Computed values

Compound  Space group  Case  Method  Remark  Result
dimerized Si(100)-(2×1) with one terminal Si-H bond per dimer atom  -  etch step (*Si)2(*SiH)Si• + BCl3(g) → (*Si)2(*SiH)SiCl + BCl2(g) (the dangling bond taking Cl from BCl3), computational cell spanning 1.18 nm² in the surface plane  transition-state theory on rev-vdW-DF2//r2SCAN+rVV10  r2SCAN+rVV10 missed its lab check on barriers; semilocal DFT tends to lower or remove radicals' barriers; the products lie above the transition state  log₁₀ of the barrier-crossing rate (s⁻¹ per free site) from the gas phase at 25 °C and 1 Torr -8.9; log₁₀ of the barrier-crossing rate (s⁻¹ per free site) from the gas phase at 250 °C and 1 Torr -4.1; log₁₀ of the barrier-crossing rate (s⁻¹ per free site) from the gas phase at 600 °C and 1 Torr -1.3; log10 of the elementary-step rate constant in s⁻¹ from the adsorbed state at T = 25 °C -7.6; log10 of the elementary-step rate constant in s⁻¹ from the adsorbed state at T = 250 °C 1.4; log10 of the elementary-step rate constant in s⁻¹ from the adsorbed state at T = 600 °C 6.1
the reaction Rh(C2H4)2(acac)* → Rh(CH3C(O)CHC(CH2)O)(C2H4)2* + H* on Rh(211) precovered with 7.9 O per nm²  -  1.78 nm² cell, acac: acetylacetonate  harmonic transition-state theory on optB88-vdW//rev-vdW-DF2  the same calculation in rev-vdW-DF2 missed its lab check on clean surfaces' barriers; the surface itself rearranges; any barrier to entering the layer is left out; may be too fast, as any rise to the separated fragments isn't counted  log10 of the reactive uptake coefficient at 300 °C, excluding site blocking by the layer -3.5
gas-phase dissociation NbCl4(NEtMe) → NbCl3(NEtMe) + Cl  -  -  ωB97M-V//ωB97X-D3(BJ)  not checked against measurements  bond dissociation energy at 0 K 2.93 eV
clean GaN(11-20) surface  -  reaction C3H8(g) → CH(CH3)2* + H* (dissociative adsorption; CH(CH3)2 goes to the Ga atom and H to the N atom) at two bonded surface atoms (bare Ga and bare N), calculated in a cell of 1.14 square nanometers  HSE06-D3(BJ)//r2SCAN+rVV10  not checked against measurements  ΔE_ads of the pre-reaction complex (negative when bound) -0.56 eV; ΔE_rxn (separated reactants → product) -0.95 eV
amorphous SiO2 surface with 4.1 OH nm⁻²  -  etch step (*O)2Si(OH)2 + HF(g) + H2O(g) → (*O)SiF(OH)2 + *OH + H2O(g) (HF breaking the Si-O back bond, with H2O as the proton's relay), Si site with initial Si–O bond lengths of 1.60, 1.63, 1.64 and 1.64 Å, cell area 1.45 nm²  ωB97M-V//r2SCAN+rVV10 with a CCSD(T) cluster correction  not checked against measurements; a better way to the gas may need less; one patch of a glass that a learned potential made; one site of one small amorphous model; the surface is metastable, as it has a lower form  energy to desorb the gaseous product 0.60 eV
rhenium cluster (n = 4) on a bare monoclinic-phase HfO2(-111) substrate  -  most stable cluster geometry obtained, surface reaction not included  HSE06+D3(BJ)//r2SCAN+rVV10  the same calculation in r2SCAN+rVV10 missed its lab check; rests on an intact structure that is metastable against reacting with the surface  energy released per atom when isolated adatoms aggregate into the cluster (positive if exothermic) 2.61 eV; cohesive energy per atom of the adsorbed cluster, including its bonding to the surface, vs. free atoms (positive = bound) 4.35 eV; fragmentation energy into adsorbed clusters of 2 and 2 atoms 4.61 eV
Ir(111) (clean surface)  -  C atom (bonded to H and 2 C, and to Ir of the surface; one of 2 alike) of intact adsorbed Pt(MeCp)Me3, coverage = 0.98/nm2  RPBE ΔSCF on r2SCAN+rVV10 geometries  not checked against measurements  core-level C 1s binding-energy shift (relative to C bonded to H, 2 C and Pt in gaseous Pt(MeCp)Me3, a mean over 2 such atoms, after adding the adsorbate-free surface's work function) -0.77 eV
Si0.5Ge0.5(100)-(2×1), with one H on each dimer atom  -  reaction Si-H* + Si2Cl6 → Si-Si(SiCl3)Cl2* + HCl (ligand exchange on a hydrogen-ended surface; SiCl3 = trichlorosilyl), 1.22 nm² cell  RPBE//r2SCAN+rVV10  not checked against measurements; one random arrangement of the alloy  adsorption energy of the reactant before it reacts (negative values mean binding) 0.58 eV; E_rxn (separated products vs. separated reactants) 1.08 eV; reaction energy from separated reactants to separated products, best site found 0.97 eV; ΔE_rxn from the separated reactants to the adsorbed products, prior to desorption 1.69 eV; desorption energy of the volatile product -0.61 eV
TiTaN2  I41/amd  Si on Ta's site, an ordered alloy  DFT (r2SCAN)  not checked against measurements  defect formation energy of dissolved Si, chemical potentials fixed by bulk Si and bulk Ta 2.08 eV
vanadium disilicide  P6222, no. 180  S_i defect, p(H2S) = p(H2) = 1 bar, assuming no compound formation  r2SCAN+rVV10 on rescaled r2SCAN geometries  not checked against measurements  log₁₀ ceq (dissolved S atoms per host atom, T = 100 °C) -76.0; log₁₀ ceq (dissolved S atoms per host atom, T = 400 °C) -43.5; log₁₀ ceq (dissolved S atoms per host atom, T = 800 °C) -28.4
Cu2O  Pn-3m  vanadium (V, which isn't a vacancy) on Cu's site, with the pure elements as reservoirs  hybrid DFT (HSE06)  a hybrid suits this metal reservoir poorly; not checked against measurements  defect formation energy E^f for a mid-gap Fermi level -0.75 eV; preferred defect charge q with the electron chemical potential at mid-gap 1 e; defect formation energy ΔHD,q (q = +1, EF = EV) -1.77 eV; defect formation energy ΔHD,q (q = 0, EF = EV) -0.68 eV
gaseous NiCl2(NH3)  -  name: amminedichloronickel  binary-encounter-Bethe (BEB) theory on G0W0 levels//ωB97X-D3(BJ)  not checked against measurements  total electron impact ionisation cross-section at 100 eV 13.0 Å²; total electron impact ionisation cross-section at 200 eV 10.8 Å²; total electron impact ionisation cross-section at 500 eV 6.74 Å²; total electron impact ionisation cross-section at 1000 eV 4.21 Å²
amorphous In-Ga-Zn oxide (In:Ga:Zn = 4:2:3)  -  H atom (neighbours Ga at 1.62 Å (which has 2 O), In at 2.06 Å (5 O); nearest O at 2.36 and 2.48 Å) at an O vacancy with one H 2.8 Å away (charge 0; as H on metal; the missing O was bonded to 2 In and 1 Ga; the metals nearest to the vacant site are Ga at 1.8 Å, Ga at 2.3 Å, In at 2.4 Å, Zn at 2.5 Å and In at 2.9 Å)  HSE06 on r2SCAN geometries  not checked against measurements; a learned potential made the glass; it may ionize in a larger cell; this form is never the stable one in HSE06  ¹H isotropic hyperfine coupling constant 146 MHz; smallest-magnitude principal value of the ¹H hyperfine tensor 142 MHz; principal value of A(¹H) with the second-largest magnitude 143 MHz; principal ¹H hyperfine coupling constant of greatest magnitude 153 MHz
4H-carborundum  -  O_i–P_C pair, 4H polytype, charge 0, spin 1/2, on the quasi-cubic site of C, about C1 symmetry, nucleus: O with 1 P at 1.56 Å and 1 Si at 1.62 Å, part of the defect, 1.62 Å from the atom with the most spin  r2SCAN on HSE06 geometries  this charge is never the stable one; probably depends on the cell's size; sensitive to the k-mesh  ¹⁷O CQ -5.34 MHz; atomic spin population (Voronoi partitioning) 0.016 electrons
β-Si3N4(0001) with NH2 and NH coverages of 6.0 and 6.0 nm⁻²  -  band of the bend of CH bonded to two C and Ru (mixed with the C-C stretch of CH2 bonded to two C; the 4th highest in wavenumber of 7 such; one mode per cell) at the reacting site after the step Ru(chd)(CO)3 → Ru(chd)(CO)2* + CO (chd = 1,3-cyclohexadiene), cell covering 1.5 square nanometres  r2SCAN+rVV10  not checked against measurements; the product may have lower forms  infrared intensity per cell for polarization perpendicular to the surface 0.0 km/mol
diamond-cubic germanium  Fd-3m, no. 227  Hg_Ge defect, at the measured lattice, charge -1, spin 1/2, about Cs symmetry, nucleus: Ge with 3 Ge at 2.42 to 2.43 Å and 1 Hg at 2.50 Å, 4.13 Å from the atom with the most spin  r2SCAN on HSE06 geometries  probably depends on the cell's size; sensitive to the k-mesh  atomic spin population (Voronoi partitioning) 0.003 electrons
wurtzite AlN  P63mc  Ge on Al's site next to Y on Al's site, charge 0, spin 1/2, about C1 symmetry, nucleus: Al with 4 N at 1.83 to 1.91 Å, 3.19 Å from the atom with the most spin  r2SCAN on HSE06 geometries  this charge is never the stable one; the isotropic part lacks core polarization  ²⁷Al Fermi contact coupling A_iso 11.6 MHz; ²⁷Al anisotropic hyperfine constant b (A∥ = a + 2b) 1.38 MHz
gas-phase dissociative ionization e⁻ + PtHMe(cod) → PtHMe + cod⁺ + 2 e⁻  -  cod: 1,5-cyclooctadiene  PBE0-D3(BJ)//ωB97X-D3(BJ)  not checked against measurements  thermochemical onset at 0 K 11.01 eV
ZrSiO4  I41/amd  P on Si's site, net spin 1 μB at charge -2 and 0 μB at charge -3, in a metastable form at charge -3  DFT (r2SCAN)  one charge is never the lowest (negative U); one charge would lose its carrier to a band; this method missed its lab check  triple acceptor level (2-/3-) above Ev 5.34 eV; triple acceptor level (2-/3-) below Ec -0.11 eV
the aqueous cleavage of the Si-Si bond of Si(OH)3-Si(SiH3)2GeH3 (a cluster model of SiGe) by HF2⁻  -  3 further explicit waters, etchant at 1 mol/L, associative path  LC-ωPBE-D3(BJ)/SMD//B3LYP-D4  this method missed its lab check; the change with temperature is unreliable  decadic logarithm of the Eyring–Polanyi rate per bond in s⁻¹ at 80 °C with etchant at 1 mol dm⁻³ 3.9
sapphire (aluminum(III) oxide)  -  Zn_Al–Y_Al pair, charge 0, spin 1/2, about C1 symmetry, nucleus: Y with 8 O at 2.07 to 3.04 Å, part of the defect, 4.19 Å from the atom with the most spin  PBEsol on HSE06 geometries  the isotropic part lacks core polarization  ⁸⁹Y isotropic hyperfine coupling constant -5.00 MHz; anisotropic ⁸⁹Y hyperfine parameter b (A∥ = a + 2b) -3.43 MHz
bare Al(111)  -  F atom (in F3S, which has no bond to the surface; bonded to S; F-S 1.58 Å; one of 2 alike) of reacted SF6 (split into F3S (with no bond to the surface) and 3 × F (on Al)), coverage 0.91 per nm²  r2SCAN ΔSCF on r2SCAN+rVV10 geometries  not checked against measurements; other products may be lower  F 1s BE shift, initial-state part (adsorbate-free surface WF added, reference: F bonded to S in gas-phase SF6) -0.54 eV
aqueous cleavage of the Zn-O bond of Zn(OH)(H2O)2-OSn(OH)3 (a cluster model of an oxide of In, Ga, Zn or Sn, such as IGZO or ITO) by H2O2 (keeping its O-O bond)  -  1 M etchant, 3 more waters treated explicitly, bond from the metal to the incoming group forms first  LC-ωPBE-D3(BJ)/SMD//B3LYP-D4  this method missed its lab check; includes the metal's uptake of water; the metal may hold too few waters; forms with a further bridge, which can be much lower, were left out  complexation free energy at 25 °C (reactant complex minus separated reactants) -97.4 kJ/mol; activation free energy from the separated reactants to the first transition state (Zn–O bond formation) at 25 °C -81.1 kJ/mol; Gibbs free energy of the first intermediate (bond intact, new non-water ligand on the metal) relative to the separated reactants at 25 °C -83.1 kJ/mol; ΔG(IM2) relative to isolated reactants (bond unbroken, new metal-bound group other than H₂O, T = 25 °C) -86.0 kJ/mol; ΔG(separated reactants → Zn-O cleavage TS3) at 25 °C -55.6 kJ/mol; product-complex free energy at 25 °C, referenced to the free reactants -68.0 kJ/mol
SiCl4* dissociation into SiCl3* and Cl* on the Si-terminated (112) surface of tetragonal WSi2 with 2.4 preadsorbed O atoms per nm²  -  1.24 nm² of surface per periodic cell  r2SCAN+rVV10//rev-vdW-DF2  not checked against measurements; the layer rearranges into a lower form than its reference; the surface itself rearranges; the layer has a lower arrangement that the search missed  ΔE of reaction with adsorbates at infinite separation -1.64 eV